First-principles data

[r2SCAN] N vacancy near the interface of SiO2 on polar Al0.25Ga0.75N surfaces, 5.8 Å into Al0.25Ga0.75N from interface 2, N-polarity (000-1) face of Al0.25Ga0.75N touching SiO2, 2 bonds to Al and 2 to Ga (remark: one site in one model; includes a wider rearrangement of the stack; the same calculation in HSE06 missed its lab check): E_t − E_v (+1/0), Al0.25Ga0.75N = 2.70 eV
[HSE06] N vacancy with added H near the interface of Si3N4 on the polar faces of Al0.25Ga0.75N, within Al0.25Ga0.75N at 1.4 Å from interface 1, formed by Si3N4 and the metal-polar (0001) surface of Al0.25Ga0.75N (remark: one site in one model; one charge is only metastable; this method missed its lab check): E_t − E_v (0/-1), Al0.25Ga0.75N = 4.12 eV, E_t − E_v (-1/-2), Al0.25Ga0.75N = 4.41 eV